Calculated properties

Compound	System	Method	Remark	Result
SiO2(101) (α-cristobalite, 4.9 single silanols/nm²)	band of the bend of OH bonded to Si (mixed with the motion of the slab's own bonds; Si-O stretch of OH bonded to Si; the higher in wavenumber of 2 such; 5 modes per cell) at the reacting site before the step O-H* + Si(nPr)(OMe)3 → O-Si(nPr)(OMe)2* + MeOH, 1.6 nm² cell	rev-vdW-DF2	such values missed their lab check in r2SCAN+rVV10	intensity-weighted ⟨ν̃_harm⟩ 957 cm^-1
hydroxylated m-HfO2(-111) (2.3 terminal OH and 2.3 μ-OH per nm²)	band of the bend of OH bonded to Hf (one mode per cell) at the reacting site before the step OH* + aniline → NHPh* + H2O, 1.3 nm² cell	rev-vdW-DF2	such values missed their lab check in r2SCAN+rVV10	band position (harmonic approximation) 679 cm^-1
β-Si3N4(0001) with 6.0 NH2/nm² and 6.0 NH/nm²	gain peak (mostly the antisymmetric deformation of CH3 bonded to N; the higher in wavenumber of 2 such) in the infrared difference spectrum (after less before, reacting groups only, field normal to the surface, 20 cm-1 line width) of the step N-H* + SiMe3(NMe2) → N-SiMe2(NMe2)* + CH4, 1.5 nm² cell	r2SCAN+rVV10	such values missed their lab check in r2SCAN+rVV10; the product may have lower forms	band position (harmonic approximation) 1508 cm^-1
H-covered Si(110)	band of the Ge-H stretch of GeH bonded to three Si (one mode per cell) at the reacting site before the step H* + H* → H2(g) (at two bonded surface atoms (Si-H and Ge-H)), 1.3 nm² cell	DFT (PBEsol)	-	band position (harmonic approximation) 2005 cm^-1
4H-CSi	arsenic-on-silicon substitution adjacent to an oxygen interstitial (As_{Si}–O_{i}), 4H polytype, charge +1, C1 symmetry, local vibrational mode: the only one, an asymmetric C-O-Si stretch	RPBE at r2SCAN's lattice	-	harmonic wavenumber ν̃ 1277 cm^-1
(0001)-oriented α-Al2O3 with a hydroxylated surface (15.3 bridging OH sites/nm²)	band of the bend of OH bonded to two Al (the 3rd highest in wavenumber of 3 such; one mode per cell) at the reacting site before the step O-H* + HfCl4 → O-HfCl3* + HCl, 1.4 nm² cell	r2SCAN+rVV10	such values missed their lab check in r2SCAN+rVV10; less sure, as it couples to atoms that were held	band position (harmonic approximation) 763 cm^-1; harmonic vibrational frequency upon H-to-D isotopic substitution 607 cm^-1
Ge(001)-2×1 surface without adsorbates	band of the antisymmetric deformation of SiH3 bonded to Si (2 modes per cell) at the reacting site after the step Si2H6(g) → Si2H5* + H* (at neighbouring atoms of two dimers in one row (bare Ge and bare Ge)), 2.6 nm² cell	rev-vdW-DF2	the product may have lower forms	intensity-weighted ⟨ν̃_harm⟩ 896 cm^-1